Q: What does r2SCAN+U+rVV10 give for PuMn2CsCl8 [R-3, rhombohedral]?
A: The n-type DOS effective mass is 29 m₀, the 300 K effective density of conduction-band states NC is 4e+21 per cm³, the ΔE to next CB (same spin) is 0.00 eV, the density of states effective mass of holes is 23 m₀, the Nv at 300 K is 2.8e+21 per cm³ and the spacing between the uppermost valence band and the next one of like spin is 0.23 eV.